First-principles data

Task: estimate the HSE06 result for copper zirconium arsenide (CuZr2As3) (#115).
Answer: theoretical bandgap 0.00 eV

Q: What does PBEsol give for HgCd4Se5 (R3m)?
A: The incompressibility is 52 GPa.

Task: estimate the r²SCAN+rVV10 result for ruthenium palladium nickel germanide (RuPd2NiGe2) (#115) (+0.5% uniaxial strain parallel to [001]).
Answer: V/N 14.2 Å3/atom

Q: What does DD-RSH-CAM give for GaSeI (#11)?
A: The theoretical bandgap is 2.34 eV.

Task: estimate the PBEsol result for LiLuC2O6 (R-3) (+1.6% uniaxial strain along [0001]).
Answer: lowest Γ-point phonon frequency excluding acoustic modes (imaginary reported as negative) 89.65 cm^-1, ε_∞ (isotropic average) 3.045, isotropically averaged refractive index n(λ → ∞) 1.745 and double refraction (n_e − n_o) -0.235

Q: What does r²SCAN give for rubidium sodium magnesium oxide (RbNaMgO2) (#15)?
A: The V/N is 15.8 Å3/atom.

Q: What does optB86b-vdW give for Cu2CdGeSeTe3 (#8) (biaxial ε_∥ = +0.75%, (001) plane)?
A: The electronic DOS in a window of about ±0.2 eV centered on the Fermi energy is 0.052 states/eV per atom.

Task: estimate the HSE06 result for LaLu3Se4F4 (#44).
Answer: frequency of the highest optical mode at Γ in the computed cell 468.8 cm^-1

Q: What does r²SCANh give for rubidium silver telluride (RbAgTe) (#194)?
A: The theoretical bandgap is 1.34 eV.

Q: What does WC give for Ca3Zn3BiP2H3 (#146)?
A: The CBM effective mass is 0.44 m_e.

Task: estimate the r²SCAN result for potassium ytterbium chloride (K2YbCl4) (#139).
Answer: CBM effective mass 0.45 m_e

Task: estimate the LDA result for Ge2Se3S (#42).
Answer: theoretical bandgap 0.00 eV

Q: What does r²SCAN give for platinum palladium nickel silicide (PtPdNi2Si2) (#156)?
A: The ab-plane electron-phonon resistivity at 300 K is 11.60 micro-ohm cm, the phonon-limited resistivity along the c axis at 300 K is 13.62 micro-ohm cm, the electron-phonon coupling parameter is 0.262 and the electron mean free path (EMFP) at 300 K is 10.67 nm.

Q: What does r²SCAN give for Ru3PtNi2 (P3m1) (remark: without LO-TO splitting)?
A: The top zone-centre optical mode is 274 cm^-1.

Task: estimate the PBEsol result for NiCu2In4 intermetallic (#166) (+3% (0001) biaxial strain, out-of-plane dimension fixed) (remark: without LO-TO splitting).
Answer: top zone-centre optical mode 230 cm^-1

Task: estimate the PET-MAD-S 1.6+D3(BJ) (machine-learned potential) result for Al3NAs2 (#119) (biaxial ε_∥ = +1.5%, (001) plane).
Answer: E(ε) − E(0) 3.543 meV/atom and average in-plane normal stress (+ tensile, − compressive) 2.116 GPa